First-principles data

self-consistent phonons (a learned potential corrected by r²SCAN, on DFT's structure as the potential relaxed it when warm) gives Na2Li2Cu2Se3 (I4mm) (temperature: 300) a SCPH lowest static phonon frequency of the superlattice at 300 K with an interatomic potential corrected to the r2SCAN level of 17 cm-1, a lowest cell-doubling ω_static (SCPH, 300 K, r2SCAN-corrected MLP) of 20 cm-1, a static SCPH frequency of the lowest zone-center optical mode at 300 K using an r2SCAN-corrected MLIP of 27 cm-1, a static ω of the lowest optical phonon at Γ (if polar, T = 300 K, SCPH, r²SCAN-corrected ML potential) of 27 cm-1, an anharmonicity measure σ at 300 K from SCPH with an r2SCAN-corrected potential of 0.42 and a SCPH atomic volume at 300 K using an r2SCAN-corrected potential of 18.86 A^3/atom.
self-consistent phonons (a learned potential corrected by r²SCAN+rVV10, on DFT's structure as the potential relaxed it when warm) gives KRhTe2 (R-3m) (temperature: 300) a SCPH lowest static phonon frequency of the superlattice at 300 K with an interatomic potential corrected to the r2SCAN level of 29 cm-1, a lowest cell-doubling ω_static (SCPH, 300 K, r2SCAN-corrected MLP) of 29 cm-1, a static SCPH frequency of the lowest zone-center optical mode at 300 K using an r2SCAN-corrected MLIP of 91 cm-1, a static ω of the lowest optical phonon at Γ (if polar, T = 300 K, SCPH, r²SCAN-corrected ML potential) of 91 cm-1, a lattice anharmonicity σ at 300 K calculated by SCPH with an r2SCAN+rVV10-corrected machine-learning force field of 0.20 and a SCPH atomic volume at 300 K using an r2SCAN-corrected potential of 27.98 A^3/atom.